With r2SCAN, we obtain for monoclinic F7 K1 Mg1 Zr1 (P21/c) an atomic volume of 13.6 Å3/atom.